First-principles data

Compound; Symmetry; Method; Lowest q = 0 optical phonon frequency ν_opt (minus sign if imaginary) [cm-1]
SiBr4; I-42m; rev-vdW-DF2; 40.64
Ga2CuPdCa; I-4m2; PET-OMat-S (machine-learned potential); 36.30